Mo(110) with 8.0×10¹⁴ F/cm² on its terrace, etch step *MoO2F + *F → MoO2F2(g) (the Mo is an adatom, and takes F from the terrace), 1.12 nm² supercell | r²SCAN+rVV10 (remark: the saddle covers only part of the step; the saddle may be that of another motion) | Bader charge of the reacting F atom at the transition state -0.67 e
W(110) with 8.0×10¹⁴ F/cm² on its terrace, etch step *WO2F + *F → WO2F2(g) (the W is an adatom, and takes F from the terrace), 1.13 nm² supercell | r²SCAN+rVV10 (remark: the saddle may be that of another motion) | Bader charge of the reacting F atom at the transition state -0.69 e